Computed values

With DFT-r2SCAN, we obtain for grain boundary diffusion of B along the Σ5 (310)[001] symmetric tilt grain boundary in fcc Ir (remark: this method missed its lab check) an activation energy including any defect formation (along [001]) of 1.07 eV, an activation energy including any defect formation (along [1-30]) of 1.02 eV, an activation energy in the easiest direction minus the bulk's of -1.38 eV and an activation energy in the easiest direction minus the bulk's, plus the segregation energy of -3.15 eV.
With DFT-r2SCAN, we obtain for Si diffusion along the Σ5 (001) twist grain boundary in bcc W (remark: this method missed its lab check) an activation energy including any defect formation (along [310]) of 2.57 eV, an activation energy including any defect formation (along [-130]) of 2.57 eV, an activation energy in the easiest direction minus the bulk's of -2.69 eV and an activation energy in the easiest direction minus the bulk's, plus the segregation energy of -4.31 eV.
With DFT-PBEsol, we obtain for volume diffusion of argon in ruthenium (remark: the same calculation in r2SCAN missed its lab check) an activation energy including any defect formation of 4.08 eV.
Calculations on N diffusion along the Σ13 (510)[001] symmetric tilt grain boundary in bcc Mo with RPBE (remark: the same calculation in r2SCAN missed its lab check) yield an activation energy including any defect formation (along [001]) of 0.69 eV, an activation energy including any defect formation (along [1-50]) of 2.15 eV, an activation energy in the easiest direction minus the bulk's of 0.01 eV and an activation energy in the easiest direction minus the bulk's, plus the segregation energy of -1.79 eV.
With DFT-PBEsol, we obtain for grain boundary diffusion of Al along the Σ7 (321)[-111] symmetric tilt boundary in fcc Rh (remark: the same calculation in r2SCAN missed its lab check) an activation energy including any defect formation (along [-111]) of 2.05 eV, an activation energy including any defect formation (along [1-45]) of 2.05 eV, an activation energy in the easiest direction minus the bulk's of -1.76 eV and an activation energy in the easiest direction minus the bulk's, plus the segregation energy of -1.95 eV.
With DFT-r2SCAN, we obtain for O migration along the Σ9 (114)[1-10] symmetrical tilt grain boundary in fcc Au (remark: this method missed its lab check) an activation energy including any defect formation (along [1-10]) of 0.26 eV, an activation energy including any defect formation (along [22-1]) of 0.74 eV, an activation energy in the easiest direction minus the bulk's of -0.30 eV and an activation energy in the easiest direction minus the bulk's, plus the segregation energy of -0.74 eV.
With RPBE, we obtain for volume diffusion of chromium in copper (remark: the same calculation in r2SCAN missed its lab check) an activation energy including any defect formation of 1.65 eV.
With DFT-PBEsol, we obtain for N diffusion along the coincidence interface of Mo(110) with N-terminated wurtzite AlN(000-1) (matched at 6:5 surface cells, rotated by 19.5°, AlN strained by 1.4% and -0.6%) (remark: the same calculation in r2SCAN missed its lab check; an idealized interface) an activation energy including any defect formation (along [-111]) of 1.87 eV, an activation energy including any defect formation (along [1-12]) of 1.94 eV, an activation energy in the easiest direction minus the bulk's of 1.08 eV and an activation energy in the easiest direction minus the bulk's, plus the segregation energy of -0.34 eV.